Simulation summary

| compound | symmetry | system | functional | remark | result |
|---|---|---|---|---|---|
| Ge | Fd-3m | Ni occupying an interstitial site at a (111) extrinsic fault, charge 0, relative to its lowest site in the bulk | HSE06 on r²SCAN geometries (VASP) | not checked against measurements | site energy (1.6 Å from the fault's middle, beside 6 Ge) -0.089 eV; site energy (3.3 Å from the fault's middle, beside 6 Ge) -0.111 eV |
| SiC | P63mc | P on C's site at the single Shockley stacking fault (3,1) on (0001), 4H polytype, Zhdanov numbers counted towards the Si face, charge +1, relative to its cubic site in the bulk on the polar fault's lower-energy side | HSE06 on r²SCAN geometries (VASP) | not checked against measurements; uncertain by about 0.005 eV from the potential step across the fault | site energy (0.9 Å from the fault's middle towards the cation face, in cubic stacking) 0.102 eV; site energy (1.6 Å from the fault's middle towards the anion face, in cubic stacking) 0.010 eV |
| GaAs | F-43m | H interstitial at the (111) intrinsic stacking fault, charge +1, relative to its lowest site in the bulk on the polar fault's lower-energy side | r²SCAN (VASP) | not checked against measurements; uncertain by about 0.005 eV from the potential step across the fault | site energy (0.0 Å from the fault's middle, beside 1 As) -0.020 eV; site energy (1.2 Å from the fault's middle towards the anion face, beside 1 As) 0.370 eV; site energy (1.6 Å from the fault's middle towards the anion face, beside 1 As) -0.035 eV; site energy (1.7 Å from the fault's middle towards the cation face, beside 1 As) -0.051 eV; site energy (3.2 Å from the fault's middle towards the cation face, beside 1 As) -0.004 eV; site energy (3.3 Å from the fault's middle towards the anion face, beside 1 As) -0.012 eV |
| GaP | F-43m | Zn on Ga's site at the coherent twin boundary on (111), a rotation twin, charge -1, relative to its site in the bulk on the polar fault's lower-energy side | HSE06 on r²SCAN geometries (VASP) | not checked against measurements; uncertain by about 0.005 eV from the potential step across the fault | site energy (1.2 Å from the fault's middle towards the anion face, in hexagonal stacking) -0.003 eV; site energy (2.0 Å from the fault's middle towards the cation face, in cubic stacking) 0.008 eV; site energy (5.1 Å from the fault's middle towards the cation face, in cubic stacking) 0.001 eV |